In2O3 in R-3 (+5.4% shear strain between [0001] and [11-20]) was studied in BLYP+D3(BJ), where its strain-induced change in total energy equals 5.673 meV/atom and its τ_shear equals 2.380 GPa.

Within PBE, CuPt-ordered In2PAs in R3m (+2% biaxial strain in the (0001) plane) is found to have a strain-induced change in total energy of 7.494 meV/atom and a ⟨σ∥⟩ (tension positive) of 2.125 GPa.

Within PET-OMat-S (machine-learned potential), ordered Mg0.5Zn0.5O in P4/mmm (-2.25% biaxial strain in the (100) plane) is found to have a strain-induced change in total energy of 10.55 meV/atom and a ⟨σ∥⟩ (tension positive) of -7.760 GPa.

Within MACE-MPA-0 (machine-learned potential), Ni3Sn2Zn3 in Pmm2 (+2% uniaxial strain along [001], other dimensions held) is found to have a strain-induced change in total energy of 2.099 meV/atom and a uniaxial normal stress (compression negative) of 2.129 GPa.

hexagonal indium(III) nitride (+0.75% biaxial strain in the (0001) plane) was studied in GFN1-xTB (tight binding), where its strain-induced change in total energy equals 0.814 meV/atom and its ⟨σ∥⟩ (tension positive) equals 0.970 GPa.

Within LDA, CrGaMn2N in P4/mmm (-3% biaxial strain in the (001) plane) (remark: doubtful) is found to have a strain-induced change in total energy of 38.00 meV/atom.

O4TiV in I4_1md (+2.25% biaxial strain in the (001) plane, other dimensions held) was studied in PBEsol (remark: doubtful), where its strain-induced change in total energy equals 14.01 meV/atom.

Within PBE, AgIn in P4/mmm (+2.4% biaxial strain in the (001) plane) (remark: doubtful) is found to have a strain-induced change in total energy of 4.811 meV/atom.

Ag5Cl3I2 in Immm (+1% biaxial strain in the (001) plane) was studied in PBEsol, where its strain-induced change in total energy equals 0.722 meV/atom and its ⟨σ∥⟩ (tension positive) equals 0.529 GPa.

Within SevenNet-l3i5 (machine-learned potential), GdTe2Y in P-6m2 (-1.2% biaxial strain in the (11-20) plane) is found to have a strain-induced change in total energy of 2.420 meV/atom and a ⟨σ∥⟩ (tension positive) of -1.047 GPa.

V3Se4 in C2/m (+2% biaxial strain in the (001) plane, other dimensions held) was studied in PET-OMat-S (machine-learned potential), where its strain-induced change in total energy equals 5.329 meV/atom and its ⟨σ∥⟩ (tension positive) equals 2.293 GPa.

Within PET-MAD-S 1.6 (machine-learned potential), ordered W0.75Mo0.25O3 in P4mm (-0.75% biaxial strain in the (001) plane) is found to have a strain-induced change in total energy of 1.844 meV/atom and a ⟨σ∥⟩ (tension positive) of -2.813 GPa.

Al8Co4Sc in I4/mmm (+1.6% biaxial strain in the (110) plane, other dimensions held) was studied in PET-OMat-S (machine-learned potential), where its strain-induced change in total energy equals 6.349 meV/atom and its ⟨σ∥⟩ (tension positive) equals 4.420 GPa.

ZrTi3O8 in Cm (+2.4% biaxial strain in the (100) plane) was studied in r2SCAN+D3(BJ)-ATM, where its strain-induced change in total energy equals 11.40 meV/atom and its ⟨σ∥⟩ (tension positive) equals 5.870 GPa.

AuGa2Zn2 in Ccc2 (-1.5% biaxial strain in the (010) plane, other dimensions held) was studied in MACE-MPA-0 (machine-learned potential) (remark: doubtful: it relaxed to a cell whose proportions differ from the given one's by over 8%), where its strain-induced change in total energy equals 3.236 meV/atom and its ⟨σ∥⟩ (tension positive) equals -1.974 GPa.

Within MACE-MPA-0 (machine-learned potential), AuITe2 in Pmma (+3% biaxial strain in the (010) plane, other dimensions held) is found to have a strain-induced change in total energy of 7.490 meV/atom and a ⟨σ∥⟩ (tension positive) of 1.098 GPa.

Fe5Ni in Cmmm (-0.75% biaxial strain in the (001) plane) was studied in EAM (force field), where its strain-induced change in total energy equals 1.524 meV/atom and its ⟨σ∥⟩ (tension positive) equals -2.907 GPa.

MoNbSe8W2 in Pmm2 (-2.25% biaxial strain in the (010) plane) was studied in PBE+D3(BJ), where its strain-induced change in total energy equals 15.03 meV/atom and its ⟨σ∥⟩ (tension positive) equals -5.424 GPa.

Within PET-OMat-S (machine-learned potential), ordered Hf0.5Zr0.5N in P-6m2 (+1.6% uniaxial strain along [1-100]) is found to have a strain-induced change in total energy of 3.576 meV/atom and a uniaxial normal stress (compression negative) of 6.049 GPa.

Within PBE+D3(BJ), NbWS3Te in Pmm2 (+1.6% uniaxial strain along [001]) is found to have a strain-induced change in total energy of 1.505 meV/atom and a uniaxial normal stress (compression negative) of 1.230 GPa.

Within PET-MAD-S 1.6 (machine-learned potential), Ge2NiZnZr2 in Immm (-1.6% biaxial strain in the (010) plane) is found to have a strain-induced change in total energy of 6.771 meV/atom and a ⟨σ∥⟩ (tension positive) of -4.161 GPa.

Within MACE-MPA-0 (machine-learned potential), Sc2InGaO6 in R3 (-2.25% uniaxial strain along [11-20]) is found to have a strain-induced change in total energy of 3.725 meV/atom and a uniaxial normal stress (compression negative) of -4.371 GPa.

Within PBEsol, ZnSnO3 in R32 (+2% biaxial strain in the (0001) plane) is found to have a strain-induced change in total energy of 8.702 meV/atom and a ⟨σ∥⟩ (tension positive) of 6.232 GPa.

Within PET-MAD-S 1.6 (machine-learned potential), ordered Cd0.5Hg0.5S in R3m (-0.5% uniaxial strain along [11-20]) is found to have a strain-induced change in total energy of 0.070 meV/atom and a uniaxial normal stress (compression negative) of -0.183 GPa.

A 2D sheet of Mo2S6W (+1.2% biaxial strain in its plane) was studied in PET-OMAD-S (machine-learned potential), where its strain-induced change in total energy equals 4.275 meV/atom and its average in-plane stress (tensile positive) equals 1.964 N/m.

Within GFN1-xTB (tight binding), AlGa2InP4 in Amm2 (-3% biaxial strain in the (100) plane, other dimensions held) is found to have a strain-induced change in total energy of 23.22 meV/atom and a ⟨σ∥⟩ (tension positive) of -5.789 GPa.

Within LDA, AsB2Sb in P-4m2 (-2% biaxial strain in the (001) plane) is found to have a strain-induced change in total energy of 10.61 meV/atom and a ⟨σ∥⟩ (tension positive) of -5.639 GPa.

CrMo5N8Zr2 in P2/m (+1.2% biaxial strain in the (001) plane) was studied in PET-OMat-S (machine-learned potential), where its strain-induced change in total energy equals 4.070 meV/atom and its ⟨σ∥⟩ (tension positive) equals 5.087 GPa.

CdMgSTe in P3m1 (+3% biaxial strain in the (0001) plane) was studied in PW91, where its strain-induced change in total energy equals 10.95 meV/atom and its ⟨σ∥⟩ (tension positive) equals 1.920 GPa.

Al3As2P in Imm2 (+2% uniaxial strain along [010]) was studied in GFN1-xTB (tight binding), where its strain-induced change in total energy equals 2.201 meV/atom and its uniaxial normal stress (compression negative) equals 1.621 GPa.

Ge3N4 in P31c (-0.75% uniaxial strain along [1-100]) was studied in PET-OMAD-S (machine-learned potential), where its strain-induced change in total energy equals 0.512 meV/atom and its uniaxial normal stress (compression negative) equals -1.725 GPa.

ordered MgSe0.25Te0.75 in P-4m2 (-0.75% biaxial strain in the (100) plane) was studied in MACE-MPA-0 (machine-learned potential), where its strain-induced change in total energy equals 0.739 meV/atom and its ⟨σ∥⟩ (tension positive) equals -0.489 GPa.